First-principles data

Formula & Symmetry & Functional & Theoretical band gap [eV] \\
\hline
CsInH4 & F-43m & HSE06 & 5.4 \\